Q: What does r²SCAN+rVV10 give for a ZrSe2/PtS2 heterobilayer?
A: The interfacial binding energy (E_b) is 14.27 meV/Å², the separation between the two sheets is 3.365 Å and the potential step due to the interface dipole is 0.014 eV.

Task: estimate the r2SCAN result for Ru2Si on F-terminated diamond(001).
Answer: energy per unit interface area -2.00 J m⁻²